When CoAgCu3 in Imm2 (-1% uniaxial strain along [010]) is calculated with EAM (force field) (remark: doubtful: it relaxed to a cell whose proportions differ from the given one's by over 8%), the strain energy is 0.103 meV atom⁻¹ and the σ (uniaxial, tension positive) is -0.249 GPa. We ran DFT-PBEsol on Ba2FeO6Ta in P4/mmm (remark: not the ground state) and found that its mass density is 7.690 g/cm^3, its average nearest-neighbor distance is 2.132 Å, its a is 3.980 Å, its c-axis length is 8.279 Å and its average distance from the Fe site to its 6 nearest neighbors is 2.051 Å.